ωB97M-V//ωB97X-D3(BJ) run on gas-phase formation of Cu(SiH₃) and HCl from CuCl and SiH₄ by silylation finished: ratio of the Eckart tunneling-corrected to the uncorrected rate constant for the highest TS at 100 °C = 2.3, ratio of the Eckart tunneling-corrected to the uncorrected rate constant for the highest TS at 200 °C = 1.6, ratio of the Eckart tunneling-corrected to the uncorrected rate constant for the highest TS at 300 °C = 1.4, ratio of the Eckart tunneling-corrected to the uncorrected rate constant for the highest TS at 400 °C = 1.3
ωB97M-V//ωB97X-D3(BJ) run on the gas-phase protolysis Pt(MeCp)(CH3)3 + HI → Pt(MeCp)(CH3)2I + CH4 finished: ratio of the Eckart tunneling-corrected to the uncorrected rate constant for the highest TS at 100 °C = 1.9, ratio of the Eckart tunneling-corrected to the uncorrected rate constant for the highest TS at 200 °C = 1.4, ratio of the Eckart tunneling-corrected to the uncorrected rate constant for the highest TS at 300 °C = 1.3, ratio of the Eckart tunneling-corrected to the uncorrected rate constant for the highest TS at 400 °C = 1.2
ωB97M-V//ωB97X-D3(BJ) run on oxidative addition Ir(CH₂CHCH₂)(CO)₂(g) + NH₃(g) → IrH(CH₂CHCH₂)(NH₂)(CO)₂(g) finished: ratio of the Eckart tunneling-corrected to the uncorrected rate constant for the highest TS at 100 °C = 3, ratio of the Eckart tunneling-corrected to the uncorrected rate constant for the highest TS at 200 °C = 1.9, ratio of the Eckart tunneling-corrected to the uncorrected rate constant for the highest TS at 300 °C = 1.5, ratio of the Eckart tunneling-corrected to the uncorrected rate constant for the highest TS at 400 °C = 1.4
ωB97M-V//ωB97X-D3(BJ) run on gas-phase formation of WCl₅I and SiH₂ClI from WCl₆ and SiH₂I₂ via ligand exchange finished: ratio of the Eckart tunneling-corrected to the uncorrected rate constant for the highest TS at 100 °C = 1, ratio of the Eckart tunneling-corrected to the uncorrected rate constant for the highest TS at 200 °C = 1, ratio of the Eckart tunneling-corrected to the uncorrected rate constant for the highest TS at 300 °C = 1, ratio of the Eckart tunneling-corrected to the uncorrected rate constant for the highest TS at 400 °C = 1
ωB97M-V//ωB97X-D3(BJ) run on gas-phase reaction MoO2Br2 + HOSiH2OSiH2OH → MoO(OSiH2OSiH2OH)(OH)Br2, path: proton relay through the neighboring OH; second reactant: a molecular model of a pair of neighbouring silanols; surface modeled: silica finished: ratio of the Eckart tunneling-corrected to the uncorrected rate constant for the highest TS at 100 °C = 1.1, ratio of the Eckart tunneling-corrected to the uncorrected rate constant for the highest TS at 200 °C = 1.1, ratio of the Eckart tunneling-corrected to the uncorrected rate constant for the highest TS at 300 °C = 1, ratio of the Eckart tunneling-corrected to the uncorrected rate constant for the highest TS at 400 °C = 1
ωB97M-V//ωB97X-D3(BJ) run on protonolysis reaction Rh(CH₂CHCH₂)₃ + CH₃CH(CH₃)OH → Rh(CH₃CH(CH₃)O)(CH₂CHCH₂)₂ + CH₃CHCH₂ in the gas phase finished: ratio of the Eckart tunneling-corrected to the uncorrected rate constant for the highest TS at 100 °C = 1, ratio of the Eckart tunneling-corrected to the uncorrected rate constant for the highest TS at 200 °C = 1, ratio of the Eckart tunneling-corrected to the uncorrected rate constant for the highest TS at 300 °C = 1, ratio of the Eckart tunneling-corrected to the uncorrected rate constant for the highest TS at 400 °C = 1
ωB97M-V//ωB97X-D3(BJ) (ωB97X-V for some structures) run on the gas-phase protolysis Ni(acac)2 + HCl → Ni(acac)Cl + Hacac, Hacac: acetylacetone (enol), acac: acetylacetonate finished: ratio of the Eckart tunneling-corrected to the uncorrected rate constant for the highest TS at 100 °C = 1, ratio of the Eckart tunneling-corrected to the uncorrected rate constant for the highest TS at 200 °C = 1, ratio of the Eckart tunneling-corrected to the uncorrected rate constant for the highest TS at 300 °C = 1, ratio of the Eckart tunneling-corrected to the uncorrected rate constant for the highest TS at 400 °C = 1
ωB97M-V//ωB97X-D3(BJ) run on gas-phase reaction Si(CH3)2(N(CH3)2)2 + Si(NH2)4 → Si(CH3)2(NH2)(N(CH3)2) + Si(NH2)3(N(CH3)2), second reactant: a molecular model of an amino group; surface modeled: silicon nitride finished: ratio of the Eckart tunneling-corrected to the uncorrected rate constant for the highest TS at 100 °C = 1, ratio of the Eckart tunneling-corrected to the uncorrected rate constant for the highest TS at 200 °C = 1, ratio of the Eckart tunneling-corrected to the uncorrected rate constant for the highest TS at 300 °C = 1, ratio of the Eckart tunneling-corrected to the uncorrected rate constant for the highest TS at 400 °C = 1
ωB97M-V//ωB97X-D3(BJ) run on the gas-phase abstraction AlH(CH3)2 + H → AlH(CH2)(CH3) + H2 finished: ratio of the Eckart tunneling-corrected to the uncorrected rate constant for the highest TS at 100 °C = 4.3, ratio of the Eckart tunneling-corrected to the uncorrected rate constant for the highest TS at 200 °C = 2.4, ratio of the Eckart tunneling-corrected to the uncorrected rate constant for the highest TS at 300 °C = 1.8, ratio of the Eckart tunneling-corrected to the uncorrected rate constant for the highest TS at 400 °C = 1.6
ωB97M-V//ωB97X-D3(BJ) run on the gas-phase oxidative addition IrCl(CO)3 + SiH4 → IrH(SiH3)Cl(CO)3 finished: ratio of the Eckart tunneling-corrected to the uncorrected rate constant for the highest TS at 100 °C = 1, ratio of the Eckart tunneling-corrected to the uncorrected rate constant for the highest TS at 200 °C = 1, ratio of the Eckart tunneling-corrected to the uncorrected rate constant for the highest TS at 300 °C = 1, ratio of the Eckart tunneling-corrected to the uncorrected rate constant for the highest TS at 400 °C = 1
ωB97M-V//ωB97X-D3(BJ) run on the gas-phase reaction Hf(CH3)2Cp2 + Si(OH)(NH2)3 → Hf(OSi(NH2)3)(CH3)2Cp + CpH, second reactant: a molecular model of a silanol on nitride; surface modeled: silicon nitride finished: ratio of the Eckart tunneling-corrected to the uncorrected rate constant for the highest TS at 100 °C = 3.5, ratio of the Eckart tunneling-corrected to the uncorrected rate constant for the highest TS at 200 °C = 2.1, ratio of the Eckart tunneling-corrected to the uncorrected rate constant for the highest TS at 300 °C = 1.6, ratio of the Eckart tunneling-corrected to the uncorrected rate constant for the highest TS at 400 °C = 1.4
ωB97M-V//ωB97X-D3(BJ) run on gas-phase silylation Ru(EtCp)(dmpd) + SiH4 → Ru(SiH3)(dmpd) + EtCpH, EtCpH: 1-ethylcyclopentadiene, dmpd: 2,4-dimethylpentadienyl finished: ratio of the Eckart tunneling-corrected to the uncorrected rate constant for the highest TS at 100 °C = 1, ratio of the Eckart tunneling-corrected to the uncorrected rate constant for the highest TS at 200 °C = 1, ratio of the Eckart tunneling-corrected to the uncorrected rate constant for the highest TS at 300 °C = 1, ratio of the Eckart tunneling-corrected to the uncorrected rate constant for the highest TS at 400 °C = 1
ωB97M-V//ωB97X-D3(BJ) run on the gas-phase reaction Al(CH3)3 + Si(OH)(OSiH3)3 → Al(OSi(OSiH3)3)(CH3)2 + CH4, second reactant: a molecular model of a lone silanol; surface modeled: silica finished: ratio of the Eckart tunneling-corrected to the uncorrected rate constant for the highest TS at 100 °C = 1, ratio of the Eckart tunneling-corrected to the uncorrected rate constant for the highest TS at 200 °C = 1, ratio of the Eckart tunneling-corrected to the uncorrected rate constant for the highest TS at 300 °C = 1, ratio of the Eckart tunneling-corrected to the uncorrected rate constant for the highest TS at 400 °C = 1
ωB97M-V//ωB97X-D3(BJ) (ωB97X-V for some structures) run on gas-phase oxidative addition MoCp(CO)(NO) + CH4 → MoH(CH3)Cp(CO)(NO) finished: ratio of the Eckart tunneling-corrected to the uncorrected rate constant for the highest TS at 100 °C = 1, ratio of the Eckart tunneling-corrected to the uncorrected rate constant for the highest TS at 200 °C = 0.98, ratio of the Eckart tunneling-corrected to the uncorrected rate constant for the highest TS at 300 °C = 0.97, ratio of the Eckart tunneling-corrected to the uncorrected rate constant for the highest TS at 400 °C = 0.97
ωB97M-V//ωB97X-D3(BJ) (ωB97X-V for some structures) run on gas-phase reaction MoOCl4 + Si(OH)(OSiH3)3 → Mo(OSi(OSiH3)3)(OH)Cl4, second reactant: a molecular model of a lone silanol; surface modeled: silica finished: ratio of the Eckart tunneling-corrected to the uncorrected rate constant for the highest TS at 100 °C = 2.7, ratio of the Eckart tunneling-corrected to the uncorrected rate constant for the highest TS at 200 °C = 1.8, ratio of the Eckart tunneling-corrected to the uncorrected rate constant for the highest TS at 300 °C = 1.5, ratio of the Eckart tunneling-corrected to the uncorrected rate constant for the highest TS at 400 °C = 1.3
ωB97M-V//ωB97X-D3(BJ) run on the gas-phase ligand exchange Ir(acac)(CO)2 + Si2H6 → IrH(CO)2 + CH3C(O)CHC(CH3)OSiH2SiH3, acac: acetylacetonate finished: ratio of the Eckart tunneling-corrected to the uncorrected rate constant for the highest TS at 100 °C = 1, ratio of the Eckart tunneling-corrected to the uncorrected rate constant for the highest TS at 200 °C = 1, ratio of the Eckart tunneling-corrected to the uncorrected rate constant for the highest TS at 300 °C = 1, ratio of the Eckart tunneling-corrected to the uncorrected rate constant for the highest TS at 400 °C = 1
ωB97M-V//ωB97X-D3(BJ) run on gas-phase reaction Ni(CH₂CHCH₂)₂ + HCl → Ni(CH₂CHCH₂)Cl + CH₃CHCH₂ finished: ratio of the Eckart tunneling-corrected to the uncorrected rate constant for the highest TS at 100 °C = 2.2, ratio of the Eckart tunneling-corrected to the uncorrected rate constant for the highest TS at 200 °C = 1.6, ratio of the Eckart tunneling-corrected to the uncorrected rate constant for the highest TS at 300 °C = 1.4, ratio of the Eckart tunneling-corrected to the uncorrected rate constant for the highest TS at 400 °C = 1.3
ωB97M-V//ωB97X-D3(BJ) run on gas-phase reaction Ir(Me-amd)(CO) + NH₃ → IrH(Me-amd)(NH₂)(CO), Me-amd: N,N'-dimethylacetamidinate finished: ratio of the Eckart tunneling-corrected to the uncorrected rate constant for the highest TS at 100 °C = 1, ratio of the Eckart tunneling-corrected to the uncorrected rate constant for the highest TS at 200 °C = 1, ratio of the Eckart tunneling-corrected to the uncorrected rate constant for the highest TS at 300 °C = 1, ratio of the Eckart tunneling-corrected to the uncorrected rate constant for the highest TS at 400 °C = 1
ωB97M-V//ωB97X-D3(BJ) run on the gas-phase abstraction Rh(acac)(cod) + OH → Rh(CH3C(O)CHC(CH2)O)(cod) + H2O, acac: acetylacetonate, cod: 1,5-cyclooctadiene finished: ratio of the Eckart tunneling-corrected to the uncorrected rate constant for the highest TS at 100 °C = 1, ratio of the Eckart tunneling-corrected to the uncorrected rate constant for the highest TS at 200 °C = 1, ratio of the Eckart tunneling-corrected to the uncorrected rate constant for the highest TS at 300 °C = 1, ratio of the Eckart tunneling-corrected to the uncorrected rate constant for the highest TS at 400 °C = 1
ωB97M-V//ωB97X-D3(BJ) run on gas-phase abstraction Ir(MeCp)(cod) + H → Ir(cyclo[CH2CH2CHCHCH2CHCHCH])(MeCp) + H2, cod: 1,5-cyclooctadiene finished: ratio of the Eckart tunneling-corrected to the uncorrected rate constant for the highest TS at 100 °C = 2.9, ratio of the Eckart tunneling-corrected to the uncorrected rate constant for the highest TS at 200 °C = 2, ratio of the Eckart tunneling-corrected to the uncorrected rate constant for the highest TS at 300 °C = 1.6, ratio of the Eckart tunneling-corrected to the uncorrected rate constant for the highest TS at 400 °C = 1.4
ωB97M-V//ωB97X-D3(BJ) run on gas-phase reaction SiH₂Cl₂ + (CH₃)₃CNH₂ → SiHCl₂NHC(CH₃)₃ + H₂ finished: ratio of the Eckart tunneling-corrected to the uncorrected rate constant for the highest TS at 100 °C = 7.3, ratio of the Eckart tunneling-corrected to the uncorrected rate constant for the highest TS at 200 °C = 2.9, ratio of the Eckart tunneling-corrected to the uncorrected rate constant for the highest TS at 300 °C = 2, ratio of the Eckart tunneling-corrected to the uncorrected rate constant for the highest TS at 400 °C = 1.6
ωB97M-V//ωB97X-D3(BJ) run on gas-phase reaction MoOF4 + Si(OH)(NH2)3 → MoO(OSi(NH2)3)F3 + HF, second reactant: a molecular model of a silanol on nitride; surface modeled: silicon nitride finished: ratio of the Eckart tunneling-corrected to the uncorrected rate constant for the highest TS at 100 °C = 1, ratio of the Eckart tunneling-corrected to the uncorrected rate constant for the highest TS at 200 °C = 1, ratio of the Eckart tunneling-corrected to the uncorrected rate constant for the highest TS at 300 °C = 1, ratio of the Eckart tunneling-corrected to the uncorrected rate constant for the highest TS at 400 °C = 1
ωB97M-V//ωB97X-D3(BJ) run on gas-phase abstraction Ru(PhEt)(chd) + CH3 → Ru(cyclo[CH2CHCHCHCHCH])(PhEt) + CH4, PhEt: ethylbenzene, chd: 1,3-cyclohexadiene finished: ratio of the Eckart tunneling-corrected to the uncorrected rate constant for the highest TS at 100 °C = 5.4, ratio of the Eckart tunneling-corrected to the uncorrected rate constant for the highest TS at 200 °C = 2.7, ratio of the Eckart tunneling-corrected to the uncorrected rate constant for the highest TS at 300 °C = 2, ratio of the Eckart tunneling-corrected to the uncorrected rate constant for the highest TS at 400 °C = 1.6
ωB97M-V//ωB97X-D3(BJ) run on protonolysis reaction TiBr₄ + CH₃CH(CH₃)OH → Ti(CH₃CH(CH₃)O)Br₃ + HBr in the gas phase finished: ratio of the Eckart tunneling-corrected to the uncorrected rate constant for the highest TS at 100 °C = 1.5, ratio of the Eckart tunneling-corrected to the uncorrected rate constant for the highest TS at 200 °C = 1.3, ratio of the Eckart tunneling-corrected to the uncorrected rate constant for the highest TS at 300 °C = 1.2, ratio of the Eckart tunneling-corrected to the uncorrected rate constant for the highest TS at 400 °C = 1.2
ωB97M-V//ωB97X-D3(BJ) run on gas-phase reaction Si(CH3)2(N(CH3)2)2 + Si(CH3)(OSiH3)3 → Si(CH3)3(N(CH3)2) + Si(OSiH3)3(N(CH3)2), second reactant: a molecular model of a methyl; surface modeled: a low-k organosilicate finished: ratio of the Eckart tunneling-corrected to the uncorrected rate constant for the highest TS at 100 °C = 1, ratio of the Eckart tunneling-corrected to the uncorrected rate constant for the highest TS at 200 °C = 1, ratio of the Eckart tunneling-corrected to the uncorrected rate constant for the highest TS at 300 °C = 1, ratio of the Eckart tunneling-corrected to the uncorrected rate constant for the highest TS at 400 °C = 1
ωB97M-V//ωB97X-D3(BJ) run on gas-phase ligand exchange Cu(iPr-amd) + SiH3N(CH3)2 → Cu(N(CH3)2) + SiH3N(C(CH3)(NCH(CH3)2))(CH(CH3)2), iPr-amd: N,N'-diisopropylacetamidinate finished: ratio of the Eckart tunneling-corrected to the uncorrected rate constant for the highest TS at 100 °C = 1, ratio of the Eckart tunneling-corrected to the uncorrected rate constant for the highest TS at 200 °C = 1, ratio of the Eckart tunneling-corrected to the uncorrected rate constant for the highest TS at 300 °C = 1, ratio of the Eckart tunneling-corrected to the uncorrected rate constant for the highest TS at 400 °C = 1
ωB97M-V//ωB97X-D3(BJ) run on gas-phase reaction Mo(MeCp)(CO)(NO) + cyclo[NHSiH2NHSiH2] → MoH(cyclo[NSiH2NHSiH2])(MeCp)(CO)(NO), second reactant: a molecular model of a silazane ring of two Si; surface modeled: silicon nitride finished: ratio of the Eckart tunneling-corrected to the uncorrected rate constant for the highest TS at 100 °C = 1, ratio of the Eckart tunneling-corrected to the uncorrected rate constant for the highest TS at 200 °C = 1, ratio of the Eckart tunneling-corrected to the uncorrected rate constant for the highest TS at 300 °C = 1, ratio of the Eckart tunneling-corrected to the uncorrected rate constant for the highest TS at 400 °C = 1
ωB97M-V//ωB97X-D3(BJ) run on gas-phase reaction MoCp2 + SiH3OH → MoH(OSiH3)Cp2, second reactant: a molecular model of a lone silanol, in its smallest model; surface modeled: silica finished: quantum tunnelling correction factor at 100 °C from the Eckart model for the singlet pathway's highest transition state = 3.2, quantum tunnelling correction factor at 200 °C from the Eckart model for the singlet pathway's highest transition state = 2, quantum tunnelling correction factor at 300 °C from the Eckart model for the singlet pathway's highest transition state = 1.6, quantum tunnelling correction factor at 400 °C from the Eckart model for the singlet pathway's highest transition state = 1.4
ωB97M-V//ωB97X-D3(BJ) (ωB97X-V for some structures) run on gas-phase reaction Ru(cymene) + Si(OH)4 → RuH(OSi(OH)3)(cymene), second reactant: a molecular model of a silanol, in a model with no Si-H; surface modeled: silica; cymene: p-cymene (remark: another of the model's groups binds in the highest saddle, which may lie too low) finished: quantum tunnelling correction factor at 100 °C from the Eckart model for the singlet pathway's highest transition state = 1, quantum tunnelling correction factor at 200 °C from the Eckart model for the singlet pathway's highest transition state = 1, quantum tunnelling correction factor at 300 °C from the Eckart model for the singlet pathway's highest transition state = 1, quantum tunnelling correction factor at 400 °C from the Eckart model for the singlet pathway's highest transition state = 1
ωB97M-V//ωB97X-D3(BJ) run on gas-phase protolysis Ir(acac)(CO)2 + HCl → IrCl(CO)2 + Hacac, Hacac: acetylacetone (enol), acac: acetylacetonate finished: ratio of the Eckart tunneling-corrected to the uncorrected rate constant for the highest TS at 100 °C = 1, ratio of the Eckart tunneling-corrected to the uncorrected rate constant for the highest TS at 200 °C = 1, ratio of the Eckart tunneling-corrected to the uncorrected rate constant for the highest TS at 300 °C = 1, ratio of the Eckart tunneling-corrected to the uncorrected rate constant for the highest TS at 400 °C = 1
ωB97M-V//ωB97X-D3(BJ) run on gas-phase ligand exchange Cu(Me-amd) + AlH3 → CuH + AlH2(Me-amd), Me-amd: N,N'-dimethylacetamidinate finished: ratio of the Eckart tunneling-corrected to the uncorrected rate constant for the highest TS at 100 °C = 1, ratio of the Eckart tunneling-corrected to the uncorrected rate constant for the highest TS at 200 °C = 1, ratio of the Eckart tunneling-corrected to the uncorrected rate constant for the highest TS at 300 °C = 1, ratio of the Eckart tunneling-corrected to the uncorrected rate constant for the highest TS at 400 °C = 1
ωB97M-V//ωB97X-D3(BJ) run on abstraction reaction SiH₃N(CH₃)₂ + H → SiH₂N(CH₃)₂ + H₂ in the gas phase finished: ratio of the Eckart tunneling-corrected to the uncorrected rate constant for the highest TS at 100 °C = 1.5, ratio of the Eckart tunneling-corrected to the uncorrected rate constant for the highest TS at 200 °C = 1.3, ratio of the Eckart tunneling-corrected to the uncorrected rate constant for the highest TS at 300 °C = 1.2, ratio of the Eckart tunneling-corrected to the uncorrected rate constant for the highest TS at 400 °C = 1.1